Simulation summary

Compound & Space group & System & Method & Surface energy per unit area [J/m2] \\
\hline
InGaAsSb & P2221 & (110) surface, 17.3 Å film & DFT-PBEsol & 0.48 \\